Computed values

* TiVMn3Fe4Si3 (space group P3m1, no. 156), j: 0.95, double counting: fixed, bands: r2scan, kelvin: 600: r²SCAN+DMFT at 600 K with J = 0.95 eV and a fixed double counting, paramagnetic, with an assumed rate for phonons (remark: with mostly assumed scattering) paramagnet's resistivity at 600 K by DMFT 1759 μΩ cm, paramagnet's Seebeck coefficient at 600 K by DMFT 62 μV/K
* Ca6FeN5 (space group Pnma, no. 62): r2SCAN meta-GGA shear modulus 38 GPa, Young's modulus 99 GPa
* Au5CdSi (space group Cmcm): r2SCAN meta-GGA bulk modulus 114 GPa
* Sc2Pt6Zn11 (space group R-3m): r2SCAN meta-GGA energy of formation -0.55 eV per atom
* VMoTe2Cl2 (space group P3m1, no. 156): r²SCAN+rVV10 volume 23.9 Å³ per atom
* Ca2Fe3Sb(PO4)6 (space group R3): r²SCAN+U shear modulus 56 GPa, Young's modulus 143 GPa
* BaPb2 (space group P-3m1, no. 164), start: HSE06: G0W0 from HSE06 with spin-orbit coupling margin of the class by G0W0 0.13 eV, inversion energy by G0W0 (negative if inverted) -2.85 eV
* CsCuO (space group Cmcm, no. 63), temperature: 900, bands: hse06, carriers: electrons, doping: 19: strained cells' stresses (r²SCAN+U) longitudinal modulus, as AMSET was given it 33 GPa